Computed values

crystal & symmetry & system & theory & remark & result \\
\hline
CoFe4(001) & I4/mmm, No. 139 & 14.3 Å thick layer & GGA-PBE & - & D(E) averaged from about 0.2 eV below to about 0.2 eV above EF 0.982 states/eV per atom; spin polarization near the Fermi level -52.48 %; largest single-site spin moment (m_max) 2.919 Bohr magnetons \\
Ga3Pt2(0001) & P-3m1, No. 164 & 5.2 Å thick layer & GGA-PBE & doubtful & D(E) averaged from about 0.2 eV below to about 0.2 eV above EF 0.293 states/eV per atom \\
Pd2HgCoO4 & C2/m & (100) surface, 5.9 Å film & GGA-PBE & - & D(E) averaged from about 0.2 eV below to about 0.2 eV above EF 0.452 states/eV per atom \\
Sn2Cu2La(100) & P4/nmm, No. 129 & 4.5 Å thick layer & PBE+D3(BJ) & doubtful & D(E) averaged from about 0.2 eV below to about 0.2 eV above EF 0.371 states/eV per atom \\
PtPdSi4 & R-3m & - & GGA-PBEsol & - & D(E) averaged from about 0.2 eV below to about 0.2 eV above EF 0.464 states/eV per atom \\
HfVSe4 & P2/m & - & PBE+D3(BJ) & - & D(E) averaged from about 0.2 eV below to about 0.2 eV above EF 0.452 states/eV per atom; spin polarization near the Fermi level 71.46 %; largest single-site spin moment (m_max) 1.200 Bohr magnetons \\
PtTiSiGe(100) & Pmn21, No. 31 & 5.4 Å thick layer & r²SCAN & - & D(E) averaged from about 0.2 eV below to about 0.2 eV above EF 0.571 states/eV per atom \\
alpha-SnO & P4/nmm, No. 129 & - & PBE+D3 & - & D(E) averaged from about 0.2 eV below to about 0.2 eV above EF 0.040 states/eV per atom \\
In & - & (0001) surface slab, around 8 angstroms thick, outermost indium swapped out for aluminum & GGA-PBEsol & - & D(E) averaged from about 0.2 eV below to about 0.2 eV above EF 0.474 states/eV per atom \\
TaSSe & P21/m, No. 11 & two-dimensional (2D) nanosheet, 3L & PBE+D3(BJ) & - & D(E) averaged from about 0.2 eV below to about 0.2 eV above EF 0.482 states/eV per atom \\
ZnPdSc(100) & Cmcm, No. 63 & 8.5 Å thick layer & GGA-PBEsol & - & D(E) averaged from about 0.2 eV below to about 0.2 eV above EF 0.738 states/eV per atom \\
NiS2(001) & Pnma, No. 62 & 11.1 Å thick layer & WC & - & D(E) averaged from about 0.2 eV below to about 0.2 eV above EF 0.664 states/eV per atom \\